## SiHfO4 (No. 125), (100) surface plane, t_film = 5.0 Å
PBEsol results
surface energy: 0.82 J/m²

## Ga3PSb2 (Imm2), (100) surface, 4.2 Å film
PBEsol results
surface energy: 0.50 J/m²

## Ti3Se4 (P63/m), (0001) surface, 7.1 Å film
PBE results
surface energy: 0.74 J/m²

## RhAl3 intermetallic (No. 221), (111) surface plane, t_film = 8.9 Å
PBEsol results
surface energy: 0.84 J/m²

## MgAg intermetallic (No. 166), (11-20) surface plane, t_film = 6.0 Å
LDA results
surface energy: 0.98 J/m²

## hafnium niobium carbide (HfNbC2) (No. 187), (11-20) surface plane, t_film = 6.4 Å
PBE results
surface energy: 3.29 J/m²

## InSn (P4/mmm), (110) surface, 4.7 Å film
LDA results
remark: doubtful: it includes the strain energy of another functional's geometry
surface energy: 0.70 J/m²

## CdZn2S2Se (No. 44), (100) surface plane, t_film = 6.0 Å
revPBE results
remark: doubtful: it includes the strain energy of another functional's geometry
surface energy: 0.37 J/m²